[PBEsol with a finer k-mesh on r2SCAN+rVV10 geometries] (001)-oriented polar orthorhombic Hf0.5Zr0.5O2 (space group Pca2_1) between short-circuited (111)-oriented copper electrodes, 8 cation planes thick, ordered alloy, fcc Cu strained to fit the film, abrupt single-domain model, polarization counted from cubic fluorite, polarized from bottom to top, with one O moved from the film's outermost layer into the electrode at the top interface, one per 79 Å², neutral cell (remark: the same calculation in r2SCAN+rVV10 missed its lab check): energy with that O displaced into the electrode, relative to leaving it in place = 3.66 eV
[RPBE on r2SCAN+rVV10 geometries] (001)-oriented polar orthorhombic HfO2 (space group Pca2_1) between short-circuited (110)-oriented platinum electrodes, 8 cation planes thick, fcc Pt strained to fit the film, abrupt single-domain model, polarization counted from cubic fluorite, polarized from bottom to top, with one O moved from the film's outermost layer into the electrode at the bottom interface, one per 79 Å², neutral cell (remark: the same calculation in r2SCAN+rVV10 missed its lab check; the electrode is strained by up to 6.2%; an electrode reconstructed; the defect may be spread over several sites; includes a change in the film far from the defect): energy with that O displaced into the electrode, relative to leaving it in place = 2.73 eV
[RPBE on r2SCAN+rVV10 geometries] polar Pca2_1 HfO2(001) slab between the Ti faces of two TiN(111) electrodes shorted together, 8 cation planes thick, rock-salt TiN strained to fit the film, abrupt single-domain model, polarization counted from cubic fluorite, polarized from bottom to top, with one O moved from the film's outermost layer into the electrode at the bottom interface, one per 79 Å², neutral cell (remark: the same calculation in r2SCAN+rVV10 missed its lab check; an electrode reconstructed; the defect may be spread over several sites; includes a slide or shear of the stack): energy with that O displaced into the electrode, relative to leaving it in place = 0.66 eV
[PBEsol with a finer k-mesh on r2SCAN+rVV10 geometries] (001)-oriented polar orthorhombic Hf0.5Zr0.5O2 (space group Pca2_1) between short-circuited (0001)-oriented ruthenium electrodes, 8 cation planes thick, ordered alloy, hcp Ru strained to fit the film, abrupt single-domain model, polarization counted from cubic fluorite, polarized from bottom to top, with one O moved from the film's outermost layer into the electrode at the bottom interface, one per 79 Å², neutral cell (remark: the same calculation in r2SCAN+rVV10 missed its lab check; the electrode is strained by up to 5.9%): energy with that O displaced into the electrode, relative to leaving it in place = 3.85 eV